Calculated properties

amorphous In-Ga-Zn oxide (In:Ga:Zn = 5:1:3), In atom (bonded to 5 O; to 6 O without the defect; 2.62 Å from the defect) at interstitial H (charge -1; as a hydroxyl; nearest metals Zn at 2.4 Å, In at 2.5 Å, In at 2.6 Å, In at 2.9 Å and In at 3.1 Å)
functional: LAK on r²SCAN geometries
remark: such values missed their lab check, which had only other elements; a learned potential made the glass; it may ionize in a larger cell; metals trap two of the electrons, and in HSE06 such forms are almost never as stable as charge +1; includes a lasting rearrangement of the glass
QCC C_Q for In-115: 136 MHz

[LaF5(H2O)]²⁻ anion in water, singlet state, octahedral geometry
functional: ωB97M-V/SMD//B3LYP-D4 with 12 explicit outer waters
net IAO charge on the outer-sphere waters: -0.51 e

wurtzite-type AlN substituted with zinc on 12.5% of the cation sites and compensating nitrogen vacancies on 4.17% of the nitrogen sites, zero stress, single Al42Zn6N46 SQS, homogeneous polarization switching via the nonpolar h-BN-like phase
functional: r²SCAN+rVV10
half the switched polarization along c: 123.6 μC cm⁻²
average anion displacement relative to the cations: 1.155 Å
average dynamical charge per anion along the switching path: -2.97 e

reaction WOCl4(g) + 4 SiH3N(CH3)2(g) → WSi2(s) + 3 CH3NCH2(g) + 2 SiCl2(g) + HCN(g) + CO(g) + 10 H2(g)
functional: rev-vdW-DF2
remark: this method missed its lab check, putting depositions too far uphill
ΔE_el for the reaction: 8.38 eV
thermodynamic driving force as ΔG of reaction at 200 °C, each gas at 1 bar: -0.48 eV
thermodynamic driving force as ΔG of reaction at 300 °C, each gas at 1 bar: -2.01 eV
thermodynamic driving force as ΔG of reaction at 400 °C, each gas at 1 bar: -3.56 eV

aqueous conversion of [Co(H3SiO4)2(H2O)4] (octahedral, quartet, ligand bound by 2 O, protonated at O ×6) to [Co(H3SiO4)2(H2O)2] (tetrahedral, quartet, ligand bound by 2 O, protonated at O ×6), balanced by liquid water; ligand, in any protonation state: silicate
functional: PBE0-D3(BJ)/SMD//B3LYP-D4 with no outer waters
remark: not checked against measurements
ΔG° at 25 °C: -5.2 kJ mol⁻¹

gas-phase dissociation Zn(NEt2) → Zn + NEt2
functional: B2GP-PLYP-D3(BJ)//ωB97X-D3(BJ)
remark: not checked against measurements
bond strength (BDE, 0 K): 0.50 eV

glassy Ta2O5, one Ar atom, transition state at a single cell's bottleneck: centre to nearest atom of the empty glass 1.9 Å, ring composition 5 Ta and 5 O, shortest guest–glass separation Ar···O 2.65 Å
functional: r²SCAN+rVV10
remark: a learned potential made the glass
Bader charge on Ar: -0.03 e
Δr_max of the host atoms: 0.81 Å
deformation energy of the glass: 0.62 eV

gaseous MoO(CH3O)(OH)I2
functional: ωB97X-D3(BJ)
dipole moment: 2.73 D

reaction iPr-amd* → CH3CH(CH3)NC(CH3)NC(CH3)CH3* + H* on Cu(111), iPr-amd: N,N'-diisopropylacetamidinate
functional: optB88-vdW//rev-vdW-DF2
remark: not checked against measurements
ΔE_rxn (species adsorbed separately): 0.74 eV

tetragonal (P42/nmc) phase of HfO2 with cation-site Sc on 6.25% of cation sites and anion-site F on 3.12% of anion sites, zero pressure, one Hf30Sc2O62F2 SQS
functional: HSE06 on r²SCAN+rVV10 geometries
remark: the same calculation in r2SCAN+rVV10 missed its lab check
energy difference from the polar Pca2_1 phase, E − E(Pca2_1): 72.9 meV per formula unit

Nb in place of Li at the 180° domain wall on (11-20) in R3c LiNbO3, the Y wall, charge +4, defect at (0.25, 0.25, 0.25) of the non-polar parent's rhombohedral cell, one defect per 82 Å² of wall
functional: HSE06 on r²SCAN+rVV10 geometries
remark: not checked against measurements; uncorrected for its images' field, which can attract the wall
defect energy offset between the two domains, magnitude: 0.000 eV

the asymmetric 22° grain boundary (10 -9 -1 7)/(5 -11 6 7) in hcp Ru
functional: r²SCAN + Landauer transport
remark: this method missed its lab check
area-specific resistance: 0.662 fΩ m²
mean probability of electron backscattering into the (10 -9 -1 7) grain for incidence from that grain: 50.7 %
mean probability of electron backscattering into the (5 -11 6 7) grain for incidence from that grain: 51.9 %
conductance per area from the Landauer formula: 0.7742 ×10¹⁵ S/m²